When Ti replacing Hf paired with an interstitial H atom in ordered Hf$_{0.5}$Zr$_{0.5}$O$_{2}$ (space group Pc, monoclinic) (polar orthorhombic phase, Hf and Zr in alternate (001) planes, charge -3, spin 1, about C1 symmetry, nucleus: O with 2 Zr at 2.05 to 2.33 Å, 1 H at 2.15 Å, 1 Hf at 2.17 Å and 1 Ti at 2.26 Å, 2.26 Å from the atom with the most spin) is calculated with DD-PBE0 on HSE06 geometries, the isotropic ¹⁷O hyperfine coupling a is 1.78 MHz, the axial ¹⁷O hyperfine coupling b (A∥ = a + 2b) is -0.46 MHz, the quadrupole coupling eQVzz/h of ¹⁷O is 0.66 MHz and the net spin on the atom (in its Voronoi cell) is 0.027 electrons. When C replacing Al paired with an Al-site vacancy in corundum (Al$_{2}$O$_{3}$) (charge +2, spin 2, about C1 symmetry, nucleus: O with 4 Al at 1.87 to 1.99 Å, 9.97 Å from the atom with the most spin) is calculated with PBEsol on HSE06 geometries (remark: the ground state is unsure), the isotropic ¹⁷O hyperfine coupling a is -4.29 MHz, the axial ¹⁷O hyperfine coupling b (A∥ = a + 2b) is -6.10 MHz, the quadrupole coupling eQVzz/h of ¹⁷O is 3.04 MHz and the net spin on the atom (in its Voronoi cell) is 0.150 electrons. We ran HSE on Ta replacing Hf paired with an interstitial N atom in monoclinic HfO$_{2}$ (charge +1, spin 1/2, about C1 symmetry, nucleus: O with 1 N at 1.34 Å, 1 Ta at 2.03 Å and 2 Hf at 2.53 to 2.73 Å, part of the defect, 1.34 Å from the atom with the most spin) (remark: this charge is never the stable one) and found that its isotropic ¹⁷O hyperfine coupling a is -33.3 MHz, its axial ¹⁷O hyperfine coupling b (A∥ = a + 2b) is -62.6 MHz, its quadrupole coupling eQVzz/h of ¹⁷O is -8.66 MHz, its field-gradient asymmetry η is 0.48, its net spin on the atom (in its Voronoi cell) is 0.339 electrons and its net s spin on the atom (in its PAW sphere) is 0.006 electrons. When Al replacing Ti paired with N replacing O in anatase TiO$_{2}$ (charge +1, spin 1/2, about Cs symmetry, nucleus: O with 1 Al at 1.89 Å and 2 Ti at 1.90 to 1.96 Å, 2.66 Å from the atom with the most spin, mean of 2 alike) is calculated with PBEsol on HSE06 geometries, the isotropic ¹⁷O hyperfine coupling a is -9.92 MHz, the axial ¹⁷O hyperfine coupling b (A∥ = a + 2b) is -2.15 MHz, the quadrupole coupling eQVzz/h of ¹⁷O is -0.90 MHz and the net spin on the atom (in its Voronoi cell) is 0.014 electrons. We ran DD-PBE0 on HSE06 geometries on C on O's site next to interstitial Na in α-quartz SiO2 (space group P3221) (charge 0, spin 1/2, about C1 symmetry, nucleus: O with 2 Si at 1.61 to 1.62 Å, 2.79 Å from the atom with the most spin) and found that its isotropic ¹⁷O hyperfine coupling a is -5.11 MHz, its axial ¹⁷O hyperfine coupling b (A∥ = a + 2b) is -4.54 MHz, its quadrupole coupling eQVzz/h of ¹⁷O is -5.37 MHz and its net spin on the atom (in its Voronoi cell) is 0.025 electrons. We ran DD-PBE0 on HSE06 geometries on C replacing O paired with C replacing O in monoclinic ZrO$_{2}$ (space group P2$_{1}$/c, monoclinic) (charge -1, spin 1/2, on the O site with 4 Zr at a mean 2.21 Å and the O site with 3 Zr at a mean 2.09 Å, about C1 symmetry, nucleus: O with 3 Zr at 2.06 to 2.13 Å, 4.9 Å from the atom with the most spin) (remark: this charge is never the stable one) and found that its isotropic ¹⁷O hyperfine coupling a is -6.19 MHz, its axial ¹⁷O hyperfine coupling b (A∥ = a + 2b) is -0.80 MHz, its quadrupole coupling eQVzz/h of ¹⁷O is -0.97 MHz and its net spin on the atom (in its Voronoi cell) is 0.005 electrons. When F replacing O paired with a Si antisite on the Hf site in zircon-type HfSiO$_{4}$ (charge +2, spin 1/2, about C1 symmetry, nucleus: O with 2 Si at 1.71 to 1.77 Å and 1 Hf at 2.56 Å, 2.64 Å from the atom with the most spin) is calculated with r2SCAN on HSE06 geometries (remark: in a test radical the isotropic part was over 25% off the all-electron value), the isotropic ¹⁷O hyperfine coupling a is -11.0 MHz and the axial ¹⁷O hyperfine coupling b (A∥ = a + 2b) is -5.15 MHz. When Zn replacing Ge in tetragonal GeO$_{2}$ (charge +1, spin 3/2, about C2h symmetry, nucleus: O with 2 Ge at 1.93 to 1.95 Å and 1 Zn at 2.06 Å, with the most spin, mean of 2 alike) is calculated with HSE, the isotropic ¹⁷O hyperfine coupling a is -17.1 MHz, the axial ¹⁷O hyperfine coupling b (A∥ = a + 2b) is -41.6 MHz, the quadrupole coupling eQVzz/h of ¹⁷O is -11.9 MHz, the field-gradient asymmetry η is 0.59, the net spin on the atom (in its Voronoi cell) is 0.819 electrons and the net s spin on the atom (in its PAW sphere) is 0.012 electrons.